formula & symmetry & system & experiment & method & remark & result \\
\hline
low-density a-SiO$_2$ & - & one Ar atom, at one cell's lowest site, centred 3.37 Å from the nearest atom of the undisturbed glass, closest contact Ar to O 3.38 Å & - & r²SCAN+rVV10 & not checked against measurements; the glass is a bond-switching model & solution energy E$_{sol}$ (gas-phase reference, negative = bound) -0.21 eV; zero-point vibrational energy (ZPVE) correction to the solution energy 0.01 eV \\
gaseous InMe2(NCO) & - & name: (isocyanato)dimethylindium & - & ωB97M-V//ωB97X-D3(BJ) & - & nitrogen 2p content of the orbital vacated by vertical electron removal 36 %; carbon 2p content of the orbital vacated by vertical electron removal 35 %; oxygen 2p content of the orbital vacated by vertical electron removal 20 %; root-mean-square (RMS) radius of the orbital from which the electron is removed in vertical ionization 2.3 Å \\
zinc-blende boron phosphide & F-43m & N interstitial defect, in the growth that favours it most, with chemical potentials relative to the elements of -1.78 eV for N & - & r²SCAN with HSE06 band edges & a lower state may be missing; not checked against measurements & defect formation energy ΔH$_D$,q (q = +1, E$_F$ = E$_V$) 4.45 eV; defect formation energy ΔH$_D$,q (q = 0, E$_F$ = E$_V$) 5.77 eV; defect formation energy ΔH$_D$,q (q = -1, E$_F$ = E$_V$) 6.82 eV; formation energy with the Fermi level at midgap 5.43 eV \\
gas-phase dissociative electron attachment e⁻ + GeMe3(NEt2) → GeMe3 + NEt2⁻ & - & - & - & B2GP-PLYP-D3(BJ)//ωB97X-D3(BJ) & not checked against measurements & thermochemical onset at 0 K 2.58 eV \\
the reaction H2O* + Cl* → HCl* + OH* on Al-terminated Al3Ta(110) & - & - & - & optB88-vdW//rev-vdW-DF2 & not checked against measurements & reaction energy for separately adsorbed reactants and products 0.40 eV \\
an adatom of Se on free-standing monolayer GaSe & - & - & - & dielectric-dependent range-separated hybrid r²SCAN & - & lowest-energy charge state for a mid-gap Fermi level 0.00 e; highest accessible stable charge state q 1 e; minimum stable charge state -1 e \\
RuO$_2$(ads) → RuO(ads) + O(ads) on Ru(0001) at a CO precoverage of 3.9 nm⁻² & - & 1.02 nm² cell & - & r²SCAN+rVV10//rev-vdW-DF2 & the same calculation in rev-vdW-DF2 missed its lab check on clean surfaces' barriers; any barrier to entering the layer is left out & E$_{TS}$ − E(gas-phase reactant) -4.70 eV \\
molybdenum & Im-3m & (322) slab, unreconstructed, vicinal to (211) & Mo (Im-3m): mean surface energy = 1.96 J/m² (solid-vapor, at the melting point) & RPBE on rescaled PBEsol geometries & not checked against measurements & specific surface energy 2.84 J/m^2 \\
rock-salt-structured MgO with Mg-site Be substitution (1 in 16 f.u.) & - & (111) film at -1% biaxial strain, space group Cm, pseudocubic axes a ≤ b ≤ c, single domain at 0 K and fixed strain & - & LDA & not checked against measurements; r2SCAN+rVV10 missed a lab check of how strain shifts anatase's soft mode; r2SCAN+rVV10 misses the rise in permittivity seen in real (Be,Mg)O films & through-thickness polarization induced by a 1 MV/cm field (polarity with the stronger response) 0.83 μC/cm²; ESD (1 MV/cm, field normal to film, softer sense) 0.42 J/cm³ \\
silicon & - & substitutional Fe impurity, charge -1, spin 5/2, about Td symmetry, nucleus: Si with 4 Si at 2.35 to 2.36 Å, 7.7 Å from the atom with the most spin, mean of 12 alike & - & HSE06 & - & Voronoi spin population of the atom 0.007 electrons; spin-up minus spin-down s occupation in the atom's PAW sphere 0.001 electrons; PAW-sphere p spin population of the atom 0.003 electrons \\
the gas-phase dissociative ionization e⁻ + LuO → Lu⁺ + O + 2 e⁻ & - & - & - & r²SCAN-D4//ωB97X-D3(BJ) & not checked against measurements & thermochemical onset at 0 K 12.99 eV \\
V_OH defect (one H inside an O vacancy) in a-In-Ga-Zn-O with In:Ga:Zn = 2:1:2 & - & 19 sampled sites that can trap electrons, Fermi level at the conduction band minimum & - & HSE06 & a learned potential made the glass; not checked against measurements & fraction of sites with thermodynamically stable charge state +1 100 % \\
amorphous mixed oxide of indium, gallium and zinc in the atomic proportions 4:2:3 & - & O atom (bonded to 2 In and 2 Zn; to 3 In and 1 Zn without the defect; 1.95 Å from the defect) at an O vacancy (charge +2; the missing O was bonded to 2 In and 1 Zn; nearest metals Zn at 2.0 Å, In at 2.4 Å, In at 2.6 Å, In at 3.1 Å and Zn at 3.1 Å) & - & r2SCAN & not checked against measurements; a learned potential made the glass; without the cell's charged background, about 0.2 eV higher per unit of positive charge; with the core hole its sign may differ & O 1s XPS binding energy shift (initial-state approximation) referenced to the mean of all O sites in the defect-free film 0.16 eV; O 1s binding energy shift without final-state effects, relative to the same atom in the absence of the defect 0.33 eV \\
the aqueous reaction H2O2 + [In(OH)3(NH2)]⁻ → NH3 + [In(OH)3(OOH)]⁻ & - & undissociated molecules at 1 mol/L in pure water, no explicit solvent & - & DLPNO-CCSD(T)/CBS//B3LYP-D4 plus ωB97M-V/SMD solvation & checked against only a few measurements & change in Gibbs energy on reaction at 25 °C -44.4 kJ/mol \\
gas-phase dissociative ionization e⁻ + SnCl4(OMe2) → SnCl3(OMe2)⁺ + Cl + 2 e⁻ & - & - & - & B2GP-PLYP-D3(BJ)//ωB97X-D3(BJ) & not checked against measurements & thermochemical onset at 0 K 10.29 eV \\
amorphous InGaZnO4 (cooled at 270 K/ps) & - & O atom (neighbours Zn at 1.89 Å (which has 4 O), Zn at 1.97 Å (5 O), In at 2.09 Å (6 O)), defect-free, quenched sample 2, 1 eV broadening, energy scale calibrated to ZnO's measured peak & - & r²SCAN with a full core hole & not checked against measurements; a learned potential made the glass & O K-edge XAS peak cross-section (1st of 3 peaks) 0.84 Mb; peak absorption cross section at the oxygen K edge (2nd peak out of 3) 0.93 Mb; photoabsorption cross-section σ at the 3rd of 3 O K-edge peaks 0.39 Mb \\